DFT results

## Ge dangling bond (backed by two O and one Ge) with added Cl near the interface of GeO2 on Ge(001) (model 2), in the amorphous GeO$_2$, 1.2 Å away from interface 1
HSE results
remark: one site in one model; shallow levels aren't counted; a lower structure may be missing
stable charge across the gap of Ge: 0.00 e